With HSE06 on r2SCAN geometries, we obtain for an In atom (bonded to 6 O at 2.10 to 2.27 Å) in In-Ga-O in the amorphous phase (In:Ga at. ratio 3:1) (no defects, quench #5) (remark: such values missed their lab check, which had only other elements; a learned potential made the glass) a quadrupole coupling C_Q of ¹¹⁵In of 212 MHz. With HSE06 on r2SCAN geometries, we obtain for an In atom (neighbours O at 2.07, 2.08, 2.23, 2.23, 2.29 and 2.32 Å; nearest metal Ga at 3.00 Å; 2.61 Å from the defect) at interstitial H (charge +1; as a hydroxyl; nearest metals Ga at 2.5 Å, In at 2.6 Å, In at 2.6 Å, In at 2.8 Å and Zn at 3.2 Å) in In-Ga-Zn oxide (amorphous, 2:3:1 metal atomic ratio) (remark: such values missed their lab check, which had only other elements; a learned potential made the glass; includes a lasting rearrangement of the glass) a quadrupole coupling C_Q of ¹¹⁵In of -327 MHz and a field-gradient asymmetry η of 0.23. With LAK on r2SCAN geometries, we obtain for an In atom (bonded to 5 O; 2.85 Å from the defect) at interstitial H (charge +1; as a hydroxyl; nearest metals Zn at 2.4 Å, In at 2.7 Å, In at 2.8 Å, In at 3.0 Å and In at 3.5 Å) in In-Zn-O in the amorphous phase (In:Zn at. ratio 5:1) (remark: such values missed their lab check, which had only other elements; a learned potential made the glass; the sign means little, as η is near 1) a quadrupole coupling C_Q of ¹¹⁵In of -214 MHz. With LAK on r2SCAN geometries, we obtain for an In atom (bonded to 5 O; to 6 O without the defect; 3.52 Å from the defect) at an O vacancy holding one H (charge -1; as H on metal; the missing O was bonded to 3 Ga; nearest metals Ga at 2.0 Å, Ga at 2.2 Å, Ga at 2.2 Å, Ga at 3.4 Å and In at 3.5 Å) in In-Ga-O in the amorphous phase (In:Ga at. ratio 1:5) (remark: such values missed their lab check, which had only other elements; a learned potential made the glass; it may ionize in a larger cell; metals trap two of the electrons, and in HSE06 such forms are almost never as stable as charge +1) a quadrupole coupling C_Q of ¹¹⁵In of 178 MHz. Calculations on an In atom (neighbours O at 2.10, 2.11, 2.14 and 2.20 Å; H at 1.83 Å; nearest metal In at 3.18 Å; 1.83 Å from the defect) at an O vacancy holding one H (charge +1; as H on metal; the missing O was bonded to 3 In and 1 Zn; nearest metals In at 2.1 Å, In at 2.2 Å, Zn at 2.2 Å, In at 2.4 Å and Ga at 2.9 Å) in In-Ga-Zn oxide (amorphous, 3:1:1 metal atomic ratio) with r2SCAN (remark: such values missed their lab check, which had only other elements; a learned potential made the glass; the sign means little, as η is near 1) yield a quadrupole coupling C_Q of ¹¹⁵In of 192 MHz and a field-gradient asymmetry η of 0.95. Calculations on an In atom (bonded to 5 O at 2.06 to 2.31 Å) in amorphous In-Ga-Zn oxide (In:Ga:Zn = 10:1:1) (defect-free, quenched sample 7) with r2SCAN (remark: such values missed their lab check, which had only other elements; a learned potential made the glass; the sign means little, as η is near 1) yield a quadrupole coupling C_Q of ¹¹⁵In of 133 MHz and a field-gradient asymmetry η of 0.94. Calculations on an In atom (bonded to 5 O and 1 H; to 6 O without the defect; 1.97 Å from the defect) at an O vacancy holding one H (charge +1; as H on metal; the missing O was bonded to 3 In and 1 Ga; nearest metals Ga at 1.9 Å, In at 2.2 Å, In at 2.3 Å, In at 2.7 Å and Zn at 3.0 Å) in In-Ga-Zn oxide (amorphous, 3:1:2 metal atomic ratio) with HSE06 on r2SCAN geometries (remark: such values missed their lab check, which had only other elements; a learned potential made the glass) yield a quadrupole coupling C_Q of ¹¹⁵In of 230 MHz. With r2SCAN, we obtain for an In atom (bonded to 5 O and 1 H; to 5 O without the defect; 1.88 Å from the defect) at interstitial H (charge -1; as H on metal; nearest metals Ga at 1.8 Å, In at 1.9 Å, Ga at 2.5 Å, Ga at 2.9 Å and Ga at 3.1 Å) in amorphous In-Ga oxide (In:Ga = 2:1) (remark: such values missed their lab check, which had only other elements; a learned potential made the glass; usually not the lowest form at this charge) a quadrupole coupling C_Q of ¹¹⁵In of 288 MHz and a field-gradient asymmetry η of 0.32. Calculations on an In atom (neighbours O at 2.12, 2.13, 2.14, 2.16, 2.19 and 2.24 Å; nearest metal Zn at 3.05 Å; 2.8 Å from the defect) at interstitial H (charge +1; as a hydroxyl; nearest metals Ga at 2.3 Å, In at 2.5 Å, Zn at 2.5 Å, In at 2.8 Å and In at 3.4 Å) in amorphous-phase InGaZnO$_{4}$ with HSE06 on r2SCAN geometries (remark: such values missed their lab check, which had only other elements; a learned potential made the glass; includes a lasting rearrangement of the glass) yield a quadrupole coupling C_Q of ¹¹⁵In of -55 MHz and a field-gradient asymmetry η of 0.65. Calculations on an In atom (bonded to 6 O; 3.34 Å from the defect) at an O vacancy (charge 0; the missing O was bonded to 4 In; nearest metals In at 2.0 Å, In at 2.0 Å, In at 2.5 Å, In at 2.6 Å and In at 3.3 Å) in In-Zn-O in the amorphous phase (In:Zn at. ratio 2:1) with r2SCAN (remark: such values missed their lab check, which had only other elements; a learned potential made the glass; it may ionize in a larger cell; includes a lasting rearrangement of the glass) yield a quadrupole coupling C_Q of ¹¹⁵In of 201 MHz and a field-gradient asymmetry η of 0.27. Calculations on an In atom (bonded to 6 O at 2.05 to 2.30 Å) in amorphous In-Ga-Zn oxide (In:Ga:Zn = 1:2:1) (defect-free, quenched sample 7) with r2SCAN (remark: such values missed their lab check, which had only other elements; a learned potential made the glass) yield a quadrupole coupling C_Q of ¹¹⁵In of -204 MHz and a field-gradient asymmetry η of 0.31. Calculations on an In atom (bonded to 5 O and 1 H; to 6 O without the defect; 2.13 Å from the defect) at an O vacancy holding one H (charge +1; as H on metal; the missing O was bonded to 2 In and 2 Zn; nearest metals Zn at 1.9 Å, In at 2.1 Å, In at 2.2 Å, Zn at 2.3 Å and Zn at 3.0 Å) in In-Zn-O in the amorphous phase (In:Zn at. ratio 1:1) with HSE06 on r2SCAN geometries (remark: such values missed their lab check, which had only other elements; a learned potential made the glass; the sign means little, as η is near 1) yield a quadrupole coupling C_Q of ¹¹⁵In of 154 MHz. With LAK on r2SCAN geometries, we obtain for an In atom (bonded to 4 O; to 5 O without the defect; 2.54 Å from the defect) at an O vacancy (charge 0; the missing O was bonded to 2 In and 2 Zn; nearest metals In at 1.2 Å, Zn at 2.0 Å, In at 2.5 Å, Zn at 2.7 Å and Zn at 3.6 Å) in amorphous In-Zn oxide (In:Zn = 1:5) (remark: such values missed their lab check, which had only other elements; a learned potential made the glass) a quadrupole coupling C_Q of ¹¹⁵In of -236 MHz. Calculations on an In atom (bonded to 5 O at 2.03 to 2.48 Å) in amorphous In-Ga-Zn oxide (In:Ga:Zn = 1:1:4) (defect-free, quenched sample 6) with HSE06 on r2SCAN geometries (remark: such values missed their lab check, which had only other elements; a learned potential made the glass) yield a quadrupole coupling C_Q of ¹¹⁵In of -286 MHz. With r2SCAN, we obtain for an In atom (bonded to 5 O; 3.59 Å from the defect) at an O vacancy (charge 0; the missing O was bonded to 1 Ga and 3 Zn; nearest metals Zn at 1.2 Å, Ga at 1.9 Å, Zn at 2.3 Å, Zn at 2.6 Å and Zn at 3.6 Å) in In-Ga-Zn oxide (amorphous, 2:1:2 metal atomic ratio) (remark: such values missed their lab check, which had only other elements; a learned potential made the glass) a quadrupole coupling C_Q of ¹¹⁵In of 163 MHz and a field-gradient asymmetry η of 0.52. Calculations on an In atom (bonded to 5 O; 3.67 Å from the defect) at an O vacancy (charge +2; the missing O was bonded to 1 In and 2 Ga; nearest metals Ga at 2.1 Å, Ga at 2.2 Å, In at 2.9 Å, In at 3.3 Å and Ga at 3.4 Å) in amorphous In-Ga oxide (In:Ga = 1:2) with r2SCAN (remark: such values missed their lab check, which had only other elements; a learned potential made the glass) yield a quadrupole coupling C_Q of ¹¹⁵In of 314 MHz and a field-gradient asymmetry η of 0.57. Calculations on an In atom (bonded to 6 O; 3.85 Å from the defect) at interstitial H (charge -1; as H on metal; nearest metals Zn at 1.6 Å, Zn at 1.9 Å, In at 2.0 Å, Zn at 2.2 Å and In at 3.4 Å) in amorphous In-Ga-Zn oxide (In:Ga:Zn = 5:1:6) with HSE06 on r2SCAN geometries (remark: such values missed their lab check, which had only other elements; a learned potential made the glass; usually not the lowest form at this charge) yield a quadrupole coupling C_Q of ¹¹⁵In of 164 MHz. With HSE06 on r2SCAN geometries, we obtain for an In atom (bonded to 5 O at 2.05 to 2.28 Å) in In-Ga-Zn oxide (amorphous, 2:1:3 metal atomic ratio) (no defects, quench #4) (remark: such values missed their lab check, which had only other elements; a learned potential made the glass) a quadrupole coupling C_Q of ¹¹⁵In of -258 MHz. With HSE06 on r2SCAN geometries, we obtain for an In atom (bonded to 6 O; 3.68 Å from the defect) at interstitial H (charge -1; as H on metal; nearest metals Zn at 1.6 Å, Zn at 1.8 Å, Zn at 2.5 Å, In at 2.9 Å and Zn at 3.3 Å) in In-Zn-O in the amorphous phase (In:Zn at. ratio 1:2) (remark: such values missed their lab check, which had only other elements; a learned potential made the glass; usually not the lowest form at this charge) a quadrupole coupling C_Q of ¹¹⁵In of -152 MHz. Calculations on an In atom (bonded to 5 O; 3.66 Å from the defect) at an O vacancy with one H 3.5 Å away (charge -1; as H on metal; the missing O was bonded to 1 Ga and 3 Zn; the metals nearest to the vacant site are Zn at 1.5 Å, Ga at 1.7 Å, Zn at 2.0 Å, In at 3.3 Å and Ga at 3.5 Å) in In-Ga-Zn oxide (amorphous, 3:2:1 metal atomic ratio) with HSE06 on r2SCAN geometries (remark: such values missed their lab check, which had only other elements; a learned potential made the glass; metals trap two of the electrons, and in HSE06 such forms are almost never as stable as charge +1) yield a quadrupole coupling C_Q of ¹¹⁵In of 60 MHz.